Calculated properties

PBEsol on r2SCAN+rVV10 geometries gives a freestanding (100)-oriented monoclinic ZrO2 (P21/c) thin film with a thickness of 6 cation layers (2 HCl adsorbed on each surface per 28 Å² cell) (remark: not checked against measurements; sensitive to the arrangement of H) a magnitude of the vacuum-level step across the film of 0.00 eV.
r2SCAN+rVV10 gives a free-standing (112) slab of tetragonal (P42/nmc) Hf0.5Zr0.5O2 with 8 cation layers (orientation given in the axes of a 3.6 × 3.6 × 5.2 Å cell, Hf planes alternating with Zr planes, 3 H2O per surface, in-plane cell area 37 Å²) (remark: not checked against measurements; it may have no barrier to the lower form; some molecules are loosely bound and turn easily; sensitive to the arrangement of H; only metastable) a magnitude of the vacuum-level step across the film of 0.01 eV.